Computed values

the gas-phase dissociative ionization e⁻ + ZnHEt → ZnH + C2H5⁺ + 2 e⁻ was studied in B2GP-PLYP-D3(BJ)//ωB97X-D3(BJ) (remark: not checked against measurements), where its thermodynamic threshold energy at 0 K equals 10.90 eV.
the gas-phase dissociative ionization e⁻ + GeH2(NMe2)2 → GeH2(NMe2)⁺ + NMe2 + 2 e⁻ was studied in ωB97M-V//ωB97X-D3(BJ) (remark: not checked against measurements), where its thermodynamic threshold energy at 0 K equals 9.42 eV.
the gas-phase dissociative ionization e⁻ + TaMeCl → TaCl + CH3⁺ + 2 e⁻ was studied in PBE0-D3(BJ)//ωB97X-D3(BJ) (remark: not checked against measurements; includes a large, rough spin-orbit shift; a ground state's spin is unsure), where its thermodynamic threshold energy at 0 K equals 13.19 eV.
Within RPBE//rev-vdW-DF2, the reaction SiCH3* → CH3* + Si* on Si-terminated PtSi(011) (axes b < a < c) (remark: not checked against measurements) is found to have a Δ<sub>r</sub>E for separately adsorbed species of -0.40 eV.
A Cl atom (bonded to Zr; one of 3 alike) of intact adsorbed ZrCl4 on amorphous Al<sub>2</sub>O<sub>3</sub> bearing 7.2 OH groups per square nanometer (areal coverage of 0.90 per square nanometer) was studied in r²SCAN on r²SCAN+rVV10 geometries (remark: one small patch, and a learned potential made the glass; the surface is metastable, as it has a lower form; a bond of the surface opens), where its atoms-in-molecules (AIM) charge on Cl in the ground state equals -0.60 e, its Bader charge on core-ionised Cl, counting the hole's positive charge equals 0.08 e, its Bader electrons gained by the adsorbate upon core-hole creation (overestimates the charge transfer) equals 0.19 and its range of initial-state Cl 2p3/2 core-level shifts among like atoms (max − min) equals 0.50 eV.
(1-ethyl-1,4-cyclohexadiene)(ethylbenzene)ruthenium adsorbed on a full inhibitor layer of aniline (bound by aniline → C6H6N* + ½ H2; 1.9 per nm²) on bare Ru(0001) (1.57 nm² cell) was studied in transition-state theory on optB88-vdW//r²SCAN+rVV10 (remark: not checked against measurements; with estimated vibrations), where its molecular desorption activation energy from the local Arrhenius slope at 250 °C equals 1.14 eV, its common logarithm of k<sub>des</sub> in s⁻¹ for the molecularly adsorbed species leaving intact at 150 °C equals 5.5, its common logarithm of k<sub>des</sub> in s⁻¹ for the molecularly adsorbed species leaving intact at 250 °C equals 8.1 and its common logarithm of k<sub>des</sub> in s⁻¹ for the molecularly adsorbed species leaving intact at 350 °C equals 9.9.
the gas-phase dissociative ionization e⁻ + HfCl(OEt) → Hf(OEt) + Cl⁺ + 2 e⁻ was studied in PBE0-D3(BJ)//ωB97X-D3(BJ) (remark: not checked against measurements; the spin-orbit correction may lower a closed shell slightly too much), where its thermodynamic threshold energy at 0 K equals 18.11 eV.
Within transition-state theory on ωB97M-V//r²SCAN+rVV10, the reaction Mo(CO)6 → Mo(CO)5* + CO on amorphous Si3N4 with 4.3 NH2 and 4.3 NH per nm² (1.16 nm² cell, gas at 10 Pa) (remark: r2SCAN+rVV10 missed its lab check on sticking probabilities; its edge-sharing tetrahedra may be unusually reactive; one patch of a glass that a learned potential made; the slab has a lower form) is found to have an Arrhenius activation energy of the reaction from the adsorbed state at 250 °C of 1.16 eV, a log10[k(250 °C)/s⁻¹] for the adsorbed precursor state reacting of 1.5, a log10 of the reverse rate constant in s⁻¹ at 250 °C of 1.7 and a log10 of the reaction probability per impingement at T = 250 °C of -10.6.
single copper atom on free-standing graphene with a divacancy whose 4 rim atoms alternate N, O, N, ... was studied in HSE06+rVV10 on r²SCAN+rVV10 geometries (remark: not checked against measurements; leaving the opening costs more), where its penetration barrier through the sheet from the landing site equals 0.07 eV.
Interstitial hydrogen in cubic TaC (at the global minimum of its migration energy profile) was studied in PBEsol (remark: not checked against measurements), where its relaxation volume equals 3.0 Å^3.
Within B2GP-PLYP-D3(BJ)//ωB97X-D3(BJ), the gas-phase dissociative ionization e⁻ + HfCl4(AsH3) → HfCl4 + AsH3⁺ + 2 e⁻ (remark: not checked against measurements) is found to have a thermodynamic threshold energy at 0 K of 10.08 eV.
a 4-atom Au cluster on bare GaN(10-10) (lowest heaped or upright form) was studied in r²SCAN+rVV10, where its smallest Au-Au separation within the cluster equals 2.54 Å, its min. distance to a surface nitrogen atom equals 2.07 Å, its sum of the Bader charges of the cluster atoms equals -0.28 e, its Hirshfeld-partitioned net spin moment on the supported cluster equals 0.0 Bohr magnetons and its cluster–substrate binding energy excluding the relaxation of the detached cluster (positive = bound) equals 5.49 eV.